{"compound": "OsBr₂F₂", "space_group": "Cmmm", "method": "r²SCAN+rVV10", "average QTAIM atomic volume of Os [Å³]": 14.2, "average QTAIM atomic volume of Br [Å³]": 27.2, "average QTAIM atomic volume of F [Å³]": 14.7}
{"compound": "HoCu4Cd", "space_group": "F-43m", "method": "r²SCAN", "average QTAIM atomic volume of Ho [Å³]": 15.2, "average QTAIM atomic volume of Cu [Å³]": 14.1, "average QTAIM atomic volume of Cd [Å³]": 18.8}
{"compound": "ScCu4Ga", "space_group": "F-43m", "method": "r²SCAN", "average QTAIM atomic volume of Sc [Å³]": 10.7, "average QTAIM atomic volume of Cu [Å³]": 13.4, "average QTAIM atomic volume of Ga [Å³]": 17.2}
{"compound": "SrIn₂CrF₈", "space_group": "P1̄", "method": "r²SCAN+U", "average QTAIM atomic volume of Sr [Å³]": 16.3, "average QTAIM atomic volume of In [Å³]": 17.8, "average QTAIM atomic volume of Cr [Å³]": 12.5, "average QTAIM atomic volume of F [Å³]": 14.5}
{"compound": "C₁₂H₆Cl₄", "space_group": "C2/c", "method": "r²SCAN+rVV10", "average QTAIM atomic volume of C [Å³]": 10.2, "average QTAIM atomic volume of H [Å³]": 6.3, "average QTAIM atomic volume of Cl [Å³]": 29.4}
{"compound": "SrLaCuGaO₅", "space_group": "Cc", "method": "r²SCAN+U", "average QTAIM atomic volume of Sr [Å³]": 16.5, "average QTAIM atomic volume of La [Å³]": 18.0, "average QTAIM atomic volume of Cu [Å³]": 8.9, "average QTAIM atomic volume of Ga [Å³]": 9.4, "average QTAIM atomic volume of O [Å³]": 14.0}
{"compound": "Sc₄S₃", "space_group": "Cmmm", "method": "r²SCAN", "average QTAIM atomic volume of Sc [Å³]": 14.7, "average QTAIM atomic volume of S [Å³]": 25.1}
{"compound": "Ni₃B", "space_group": "Cmcm", "method": "r²SCAN", "average QTAIM atomic volume of Ni [Å³]": 9.9, "average QTAIM atomic volume of B [Å³]": 6.8}